Simulation summary

We ran r2SCAN+rVV10 on LaYAg2Bi4 in P4mm and found that its shear modulus is 27.9 GPa, its Young's modulus is 73.1 GPa, its Poisson ratio is 0.31, its density is 9.84 g/cm³, its hydrostatic bulk modulus is 62.7 GPa and its universal anisotropy index is 0.68. We ran r2SCAN on ScZrRhPd in F-43m and found that its shear modulus is 35.6 GPa, its Young's modulus is 98.8 GPa, its Poisson ratio is 0.39, its density is 8.09 g/cm³, its hydrostatic bulk modulus is 148 GPa and its universal anisotropy index is 0.42. When Nb5Te4 in I4/m is calculated with r2SCAN, the shear modulus is 41.1 GPa, the Young's modulus is 105 GPa, the Poisson ratio is 0.28, the density is 8.11 g/cm³, the hydrostatic bulk modulus is 76.5 GPa and the universal anisotropy index is 1.3. When Mg3Fe2O5 in P-1 is calculated with r2SCAN+U, the shear modulus is 92.5 GPa, the Young's modulus is 235 GPa, the Poisson ratio is 0.27, the density is 4.54 g/cm³, the hydrostatic bulk modulus is 170 GPa and the universal anisotropy index is 0.70. In experiments on Mg0.6Fe0.4O (alloy, magnesiowustite), the bulk modulus is 157 GPa (powder, isothermal, static compression).